[r2SCAN+rVV10 with HSE06 band edges] K₂PdCl₆(100) grown on BeSiN₂(010): valence band lineup (K₂PdCl₆ measured from BeSiN₂) = -0.594 eV, conduction band lineup (K₂PdCl₆ measured from BeSiN₂) = -4.96 eV